First-principles data

formula, space group, method, fractional change in magnetic moment per fractional change in volume, bulk modulus −V(∂P/∂V) [GPa]
cubic TiFe4Al, F-43m, DFT-r2SCAN, 1.25, 153
cubic ScFe4Sn, F-43m, DFT-r2SCAN, 1.10, 78.0
orthorhombic MoCoIr2, Cmcm, DFT-r2SCAN, 1.96, 301
rhombohedral Cr2(PO4)3, R-3c, r2SCAN+U, 0.72, 52.9
tetragonal Eu3Ag2, P4/mbm, DFT-r2SCAN, -0.01, 30.9
LaFeGe2, P-1, DFT-r2SCAN, 1.01, 84.4
monoclinic Ca8Mn3N8, C2/m, DFT-r2SCAN, 0.30, 77.7
monoclinic Ba5Mg, C2/m, DFT-r2SCAN, 0.10, 9.3
monoclinic Bi2MgCoO6, P2_1/c, r2SCAN+U, 6.55, 141
tetragonal V5W2Fe, I4/mmm, DFT-r2SCAN, 5.14, 176
monoclinic Ag3RhF7, Cm, DFT-r2SCAN, -0.07, 41.5
monoclinic KGd2CuMo4O16, C2/c, DFT-r2SCAN, 0.01, 55.6
tetragonal NiRh4Pd, P4/mmm, DFT-r2SCAN, 7.01, 220
tetragonal ScMn2Al5, I4/mmm, DFT-r2SCAN, 1.56, 84.9
trigonal CaSnVF6, P-31c, r2SCAN+U, 0.01, 53.1
Ni3FeS4, P-43m, DFT-r2SCAN, 2.01, 53.1
tetragonal VPt6Sn, P4/mmm, DFT-r2SCAN, 1.17, 233
trigonal Yb2O2Se, P-3m1, DFT-r2SCAN, -1.02, 105
MoFeNiRh, I-4m2, DFT-r2SCAN, 1.05, 235
orthorhombic Sc2Mg, Cmcm, DFT-r2SCAN, 0.66, 51.6
hexagonal Fe7B3, P6_3mc, DFT-r2SCAN, 0.74, 215
tetragonal HfTaMn2Ir2Al2, P-4m2, DFT-r2SCAN, 0.95, 175
orthorhombic SrLaAg3, Cmcm, DFT-r2SCAN, -0.23, 42.8
tetragonal CoPt8, I4/mmm, DFT-r2SCAN, 0.85, 259